First-principles data

formula & space group & method & crystallographic density D_x [g/cc] & decomposition energy (negative if stable) [meV per atom] & cohesive energy E_c [eV/atom] \\
\hline
Co2Ga2S5 & C2 & DFT-r2SCAN & 3.83 & 13 & 4.00 \\